Crystal; Symmetry; System; Theory; Remark; Result
SiC; F-43m, cubic; Na in an interstitial site at the intrinsic (111) stacking fault, q = +1, with respect to the lowest-energy bulk site on the polar fault's low-energy side; r2SCAN (VASP); "not checked against measurements; uncertain by about 0.01 eV from the potential step across the fault"; "site energy at 1.2 Å from the fault center toward the cation face, next to 3 C and 3 Si -1.330 eV; relative energy of the site coordinated by 3 C and 3 Si atoms, 1.3 Å from the fault centre towards the anion-terminated face -1.217 eV; site energy E_site for a position adjacent to 4 C and offset 3.5 Å from the middle of the fault toward the anion-polar face 0.227 eV; site energy at 3.5 Å from the fault center toward the cation face, next to 4 Si and 6 C 0.405 eV; site energy E_site for a position adjacent to 4 C and offset 4.1 Å from the middle of the fault toward the cation-polar face 0.006 eV; relative energy of the site coordinated by 4 Si and 6 C atoms, 4.1 Å from the fault centre towards the anion-terminated face 0.629 eV"
[GaF6]³⁻(aq); -; octahedral, S = 0; ωB97M-V/SMD//B3LYP-D4 with no outer waters; -; "IAO net charge q(Ga) 1.35 e; mean IAO ligand charge ⟨q(F)⟩ -0.73 e"
cleavage of the TeS–S bond in gas-phase TeS2; -; -; ωB97M-V//ωB97X-D3(BJ); not checked against measurements; BDE(0 K) 2.44 eV
Ga2O3 with an amorphous structure; -; "Ga atom (bonded to 4 O; 3.91 Å from the defect) at interstitial H (charge -1; as a hydroxyl; nearest metals Ga at 2.0 Å, Ga at 2.5 Å, Ga at 2.5 Å, Ga at 3.1 Å and Ga at 3.7 Å)"; HSE06 on r2SCAN geometries; "such values missed their lab check; a learned potential made the glass; metals trap two of the electrons, and in HSE06 such forms are almost never as stable as charge +1"; ⁷¹Ga quadrupolar coupling constant C_Q -20.1 MHz
parallel-plate capacitor of wurtzite-type AlN(0001) with both Ta(110) plates grounded; -; thickness 8 cation planes, bcc-Ta strained in plane to the ferroelectric, atomically sharp interfaces, monodomain; LDA on r2SCAN+rVV10 geometries; not checked against measurements; normal component of the electric field within the film (negative if directed against the polarisation) 2.9 MV/cm
clean Mo(110) surface; -; "Cl atom (in Cl3Ta; bonded to Ta) of reacted TaCl5 (split into Cl3Ta (on Mo) and 2 × Cl (on Mo)), adsorbed at a surface density of 0.89 × 10¹⁴ per cm²"; r2SCAN+rVV10; other products may be lower; "interatomic distance between bonded Cl and Ta atoms 2.32 Å; vertical position with respect to the top non-H surface atom prior to adsorption 4.0 Å"
gas-phase ligand-exchange reaction CuI + Si2H6 → CuH + SiH3SiH2I; -; -; ωB97X-D3(BJ); -; "reaction entropy ΔS_r (298 K, 1 bar) 6.1 J/(mol K); reaction zero-point energy change ΔE_ZPE -6.8 kJ/mol"
Ta; Im-3m; free-standing 2.34 nm thick (110) film, 10 atomic layers, 300 K, current along [001]; PBEsol on rescaled r2SCAN geometries; not checked against measurements; "Sharvin conductance per width G_Sh/W at a Fermi-level offset of -0.2 eV 55.4 G₀/nm; Sharvin conductance per width G_Sh/W at a Fermi-level offset of -0.1 eV 53.9 G₀/nm; Sharvin conductance per width G_Sh/W at a Fermi-level offset of +0.1 eV 47.7 G₀/nm; Sharvin conductance per width G_Sh/W at a Fermi-level offset of +0.2 eV 44.6 G₀/nm"
NiSi; Pnma, orthorhombic; Si antisite on the Ni site; r2SCAN + dilute-defect thermodynamics; not checked against measurements; effective E_f of the defect in stoichiometric material at low T 2.49 eV
a-InGaO (In:Ga = 3:1); -; "In atom (with a share of the trapped electrons; neighbours O at 2.11, 2.15 and 2.17 Å; nearest metal In at 2.71 Å; 2.01 Å from the defect) at an O vacancy holding one H (charge -1; as H on metal; the missing O was bonded to 2 In and 1 Ga; nearest metals In at 2.0 Å, In at 2.0 Å, In at 3.4 Å, In at 3.4 Å and In at 3.5 Å)"; LAK on r2SCAN geometries; "such values missed their lab check, which had only other elements; a learned potential made the glass; metals trap two of the electrons, and in HSE06 such forms are almost never as stable as charge +1"; "¹¹⁵In quadrupole coupling C_Q (eQV_zz/h) -478 MHz; electric-field-gradient (EFG) asymmetry η 0.06"
otherwise hydrogen-terminated Si(110) surface; -; "reaction SiHCl(g) → SiHCl* (addition to dangling bonds; the Si atom bridges the two sites) at two bonded surface atoms (bare Ge and bare Ge), A = 1.25 nm² per surface cell"; r2SCAN+rVV10; "this method missed its lab check on barriers; no saddle was found"; ΔE‡ (from the start of the path) 0.00 eV
reaction Ta((CH3)3CN)(N(CH3)2)3(g) + 3 Al(CH3)3(g) → Al3Ta(s) + CH3C(CH2)CH3(g) + 3 CH3NCH2(g) + 5/4 C2H4(g) + HCN(g) + 3/2 H2(g) + 11/2 CH4(g); -; -; ωB97M-V with measured sublimation enthalpies and rev-vdW-DF2's formation energy of the solid; this method missed its lab check; reaction enthalpy at 298 K 3.46 eV
reaction cyclo[CCHCHCHCHCH]* → CHCHCHCHCHC* on Si-terminated C49-TiSi2(021) (axes a < c < b); -; -; harmonic transition-state theory on rev-vdW-DF2; this method missed its lab check on barriers; "lg(k_fwd/s⁻¹) at 200 °C 1.0; lg(k_fwd/s⁻¹) at 300 °C 2.9; lg(k_fwd/s⁻¹) at 400 °C 4.2; log₁₀ of the backward rate constant k_b (s⁻¹) at 300 °C 6.1"
wurtzite GaN; -; As replacing N, charge +1, spin 1/2, about C1 symmetry, nucleus: N with 4 Ga at 1.93 to 1.97 Å, 3.2 Å from the atom with the most spin; PBEsol on HSE06 geometries; -; "isotropic hyperfine parameter A_iso of ¹⁴N 5.68 MHz; b(¹⁴N) in A∥ = a + 2b 3.92 MHz; site spin magnetisation (Voronoi-cell integration) 0.077 electrons"
aqueous oxidation of the Si-Si bond of Si(GeH3)2(OH)-SiH3 (a cluster model of SiGe) by HO2⁻; -; multistep oxidation in 1 M etchant with 3 extra explicit solvent waters; PBE0-D3(BJ)/SMD//B3LYP-D4; this method missed its lab check; "ΔG_RC relative to isolated reactants (T = 25 °C) -20.5 kJ/mol; G_rel of the 1st TS (forming Si–O bond, 25 °C, zero at separated reactants) 26.0 kJ/mol; G_rel of the intermediate (adduct, 25 °C, separated reactants as reference) 3.5 kJ/mol; ΔG(TS2) vs. separated reactants (Si–O forming, Si–Si and O–O breaking, 2 H transfers, 25 °C) 23.4 kJ/mol; Gibbs free energy of the product complex relative to the separated reactants at 25 °C -510.4 kJ/mol"
InGaZnO4 in a low-density amorphous state at 5.24 g/cm³; -; "O atom (bonded to 1 Ga and 2 Zn; 3.02 Å from the defect) at an O vacancy holding two H (charge 0; as two H on metals; the missing O was bonded to 2 Ga and 1 Zn; nearest metals Ga at 1.7 Å, Ga at 1.9 Å, Zn at 3.4 Å, In at 3.9 Å and Ga at 4.1 Å)"; HSE06 on r2SCAN geometries; "such values missed their lab check; a learned potential made the glass"; nuclear quadrupole coupling constant C_Q of ¹⁷O 4.83 MHz